DFT results

hexagonal LiTa<sub>3</sub>S<sub>6</sub> [P6<sub>3</sub>22, hexagonal] by DFT-r2SCAN → compression modulus 53 GPa
cubic YPd<sub>3</sub>S<sub>4</sub> [Pm-3n, cubic] by DFT-r2SCAN → compression modulus 116 GPa
orthorhombic germanium selenide [Pnma, orthorhombic] by r2SCAN+rVV10 → compression modulus 31 GPa
triclinic Ni<sub>8</sub>CrGe<sub>7</sub>Te<sub>8</sub>O<sub>48</sub> [P1, triclinic] by r2SCAN+U → compression modulus 162 GPa
monoclinic CaReO<sub>4</sub> [P2<sub>1</sub>/c, monoclinic] by DFT-r2SCAN → compression modulus 98 GPa
cubic ScZr<sub>3</sub>O [Pm-3m, cubic] by DFT-r2SCAN → compression modulus 120 GPa
hexagonal BaRu<sub>2</sub>Ga<sub>9</sub> [P6/mmm, hexagonal] by DFT-r2SCAN → compression modulus 81 GPa
trigonal Cd<sub>6</sub>Te<sub>5</sub>S [P3m1, trigonal] by r2SCAN+rVV10 → compression modulus 45 GPa